Calculated properties

formula	space group	case	method	remark	result
amorphous SiO2 with 4.1 OH/nm²	-	reaction [C7H17NO2Si]H* + Ru(EtCp)2 → [C7H17NO2Si]Ru(EtCp)* + EtCpH (Ru(EtCp)2 = bis(ethylcyclopentadienyl)ruthenium) at a full inhibitor layer of (3-aminopropyl)triethoxysilane (bound by APTES + H* → SiC7H18NO2* + C2H6O; 1.4 per nm²), less one molecule per cell,, at a gas pressure of 10 Pa, in a 1.45 nm² simulation cell	transition-state theory on ωB97M-V//r2SCAN+rVV10	not checked against measurements; an unconfirmed saddle; one patch of a glass that a learned potential made; the slab has a lower form; with estimated vibrations	log10 of the rate constant of the reaction from the adsorbed state in s⁻¹ (250 °C) -22.2
a-InGaZnO (In:Ga:Zn = 2:1:1)	-	O atom (bonded to 2 In and 1 Ga at 1.82 to 2.13 Å), quenched sample no. 3, free of defects	DFT (r2SCAN)	such values missed their lab check; a learned potential made the glass	quadrupole coupling C_Q of ¹⁷O 6.16 MHz; field-gradient asymmetry η 0.39
Cu(111) (clean surface)	-	reaction Ru(EtCp)2 → Ru(EtCp)* + EtCp* (Ru(EtCp)2 = bis(ethylcyclopentadienyl)ruthenium) at a full inhibitor layer of 3-hexyne (bound by hexyne → C6H9* + ½ H2; 2.7 per nm²), at a gas pressure of 10 Pa, in a 1.48 nm² simulation cell	transition-state theory on optB88-vdW//r2SCAN+rVV10	not checked against measurements; a surface atom is drawn up, over an unknown barrier; from a constrained structure, not a true saddle; the final products' energy is unknown; with estimated vibrations	log10 of the net rate per site in s⁻¹, ignoring competing reactions (150 °C) -29.9; log10 of the net rate per site in s⁻¹, ignoring competing reactions (250 °C) -24.3; log10 of the net rate per site in s⁻¹, ignoring competing reactions (350 °C) -20.4
vacancy on an outer site of N in free-standing monolayer WSi2N4	-	-	rev-vdW-DF2	-	most stable charge with Fermi level in mid gap -1 e
cleavage of the ZrCl2I–Cl bond in gas-phase ZrCl3I	-	-	PBE0-D3(BJ)//ωB97X-D3(BJ)	not checked against measurements	bond dissociation energy at 0 K 4.85 eV
bare, unpassivated NiSi(010) (space group No. 62, Pnma setting, b shortest)	-	C atom (bonded to 3 H and Zn) of intact adsorbed ZnMe2, surface concentration Γ = 0.89 nm⁻²	RPBE ΔSCF on r2SCAN+rVV10 geometries	its lab check passed, but had no case like this; the thin slab distorts; the surface is metastable, as it has a lower form; at best metastable, as a reacted form is lower	core-level C 1s binding energy (from the Fermi level, calibrated to one measured line) 282.81 eV
amorphous In-Ga-Zn oxide (In:Ga:Zn = 1:2:1)	-	O atom (bonded to 2 In, 1 Ga and 1 Zn; 2.84 Å from the defect) at an O vacancy holding one H (charge +1; as H on metal; the missing O was bonded to 3 Ga; nearest metals Ga at 1.7 Å, Ga at 2.7 Å, Zn at 3.2 Å, Ga at 3.3 Å and Zn at 3.5 Å)	LAK on r2SCAN geometries	such values missed their lab check; a learned potential made the glass; the sign means little, as η is near 1	quadrupole coupling C_Q of ¹⁷O 2.34 MHz
LaSi2	I41/amd, #141	lanthanum vacancy defect (VLa)	DFT (PBEsol)	the same calculation in r2SCAN missed its lab check on diffusion in compounds; a lower path may exist	migration barrier (in the basal plane) 3.42 eV; activation energy of diffusion, formation plus migration (in the basal plane, stoichiometric crystal at 300 °C) 4.33 eV; migration barrier (along c) 3.42 eV; activation energy of diffusion, formation plus migration (along c, stoichiometric crystal at 300 °C) 4.33 eV